First-principles data

1. Hf2CB [P4/nmm]: GAM volume 12.8 Å³/atom
2. Mg6HgSe3Te4 [R3m]: MACE-MPA-0 (machine-learned potential) bulk modulus 40 GPa
3. Ga2Al2BAs5 [R3m], +0.5% equibiaxial strain in (10-10): r²SCAN50 volume 20.6 Å³/atom
4. WC-type MoP, shear strain of +1.5% between the [0001] and [11-20] directions: DFT-r2SCAN phonon-limited resistivity at 300 K 11.2 μΩ cm
5. InAl4N5 [R-3m], +0.8% biaxial strain in the (0001) plane: DFT-PBEsol volume 9.3 Å³/atom
6. ordered Mg0.5Zn0.5Se [P-4m2], +0.75% equibiaxial strain in (001): DD-RSH-CAM computed band gap 3.36 eV
7. InGa2P3 [P3m1], under biaxial strain of +1.6% in the (0001) plane, other dimensions fixed: DFT (LDA) energy relative to the unstrained cell 6.654 meV/atom, mean in-plane stress, positive in tension 3.003 GPa
8. LiCu2Sb2 [I4/mmm]: DFT-PBEsol density of states within about 0.2 eV of the Fermi level 0.242 states/eV per atom
9. SiSn [P63mc]: PET-OMat-S (machine-learned potential) volume 28.0 Å³/atom
10. L12 TaCo3, +0.75% equibiaxial strain in (001): EAM (force field) energy relative to the unstrained cell 0.964 meV/atom, mean in-plane stress, positive in tension 1.644 GPa
11. VWN [Imma]: BEEF-vdW density of states within about 0.2 eV of the Fermi level 0.491 states/eV per atom
12. Ca4GaP [P4/mmm]: DFT-PBEsol elastic constant C33 79.73 GPa, elastic constant C44 15.31 GPa, Drude plasma energy (mean over directions) 1.584 eV, Drude plasma energy (in the basal plane) 1.632 eV, Drude plasma energy (along c) 1.483 eV, resistivity times mean free path, ρλ (mean over directions) 45.07 10⁻¹⁶ Ω m²